{"compound": "MgO", "system": "Co_Mg, net spin 0 μB at charge +1 and 1 μB at charge 0, in a metastable form at charge 0", "method": "HISS", "remark": "the spin is unsure; a lower electronic state was found; a real capture probably passes through an excited state; such barriers missed their lab check, and real ones can be far lower", "activation barrier for capture of an electron at charge +1, Marcus model [eV]": 1.60, "height of the crossing point above the initial-state minimum in the configuration coordinate diagram, hole capture at q = 0 [eV]": 0.21, "Marcus barrier for hole capture in charge state 0 [eV]": 0.14}
{"compound": "reaction SiH3Cl* → SiH3* + Cl* on Si-terminated NiSi2(111) precovered with 1.7 PF3 per nm²", "system": "1.15 nm² cell", "method": "RPBE//rev-vdW-DF2", "remark": "an adsorbed state may be short-lived; only an estimate, as no saddle converged", "reverse activation energy relative to the separately adsorbed products [eV]": 1.66}
{"compound": "amorphous mixed oxide of indium, gallium and zinc in the atomic proportions 1:3:6", "system": "Zn atom (neighbours O at 1.93, 2.00 and 2.05 Å; H at 1.66 Å; nearest metal Zn at 2.92 Å; 1.66 Å from the defect) at an O vacancy holding two H (charge 0; as two H on metals; the missing O was bonded to 4 Zn; nearest metals Zn at 1.8 Å, Zn at 2.1 Å, Zn at 2.4 Å, Zn at 2.8 Å and Ga at 3.4 Å)", "method": "LAK ΔSCF on r²SCAN geometries", "remark": "not checked against measurements; a learned potential made the glass", "ΔEB(Zn 2p) with respect to the pristine-film Zn average [eV]": 0.22}
{"compound": "amorphous In-Ga-Zn oxide (In:Ga:Zn = 10:1:1)", "system": "In atom (with a share of the trapped electrons; neighbours O at 2.14, 2.24, 2.24, 2.32 and 2.35 Å; nearest metal In at 2.93 Å; 2.67 Å from the defect) at interstitial H (charge -1; as a hydroxyl; nearest metals In at 2.5 Å, In at 2.7 Å, In at 2.8 Å, Ga at 2.8 Å and Ga at 2.9 Å)", "method": "r2SCAN", "remark": "a learned potential made the glass; it may ionize in a larger cell; metals trap two of the electrons, and in HSE06 such forms are almost never as stable as charge +1", "s-electron gain inside the atomic sphere vs. the same atom with no defect": 0.11}
{"compound": "LiNbO3-type LiTaO3", "system": "vanadium dopant on a tantalum site", "method": "r²SCAN with HSE06 band edges", "remark": "less sure for a partly filled d or f shell; the carriers may be the host's own; a charge may not be stable; the host's gap is unsure; this method missed its lab check", "charge-state transition level (4+/3+) referenced to the VBM [eV]": 0.81, "charge-state transition level (4+/3+) under the CBM [eV]": 4.62, "charge-state transition level (3+/2+) referenced to the VBM [eV]": 1.09, "charge-state transition level (3+/2+) under the CBM [eV]": 4.34, "charge-state transition level (2+/0) referenced to the VBM [eV]": 1.14, "charge-state transition level (2+/0) under the CBM [eV]": 4.30}
{"compound": "α-cristobalite SiO2(101) with a single-silanol density of 4.9 nm⁻²", "system": "band of the Si-O stretch of OH bonded to Si (mixed with the motion of the slab's own bonds; the higher in wavenumber of 2 such; 2 modes per cell) at the reacting site after the step O-SiMe3* + SiCl4 → O-SiCl3* + SiMe3Cl (earlier: SiMe3(NMe2) binds at O-H and loses NMe2 as HNMe2), 1.6 nm² cell", "method": "rev-vdW-DF2", "remark": "the product may have lower forms", "average length of the bonds undergoing the stretching vibration [Å]": 1.629}
{"compound": "clean Ag(111)", "system": "reaction MoCl5 → MoCl4* + Cl* (dissociative adsorption), 1.15 nm² cell", "method": "transition-state theory on rev-vdW-DF2//r²SCAN+rVV10", "remark": "r2SCAN+rVV10 missed its lab check on barriers", "log₁₀ of the first-order rate constant for reaction from the adsorbed state, in s⁻¹, at 100 °C": 7.7, "log₁₀ of the first-order rate constant for reaction from the adsorbed state, in s⁻¹, at 200 °C": 8.8, "log₁₀ of the first-order rate constant for reaction from the adsorbed state, in s⁻¹, at 300 °C": 9.5, "log₁₀ of the first-order rate constant for reaction from the adsorbed state, in s⁻¹, at 400 °C": 10.0}
{"compound": "additional lanthanum atom in the amorphous Al3O3N matrix", "system": "charge +3, mean over cells", "method": "PBEsol on r²SCAN geometries", "remark": "not checked against measurements; a learned potential made the glass", "migration barrier over 10 Å from the lowest-energy site [eV]": 4.35}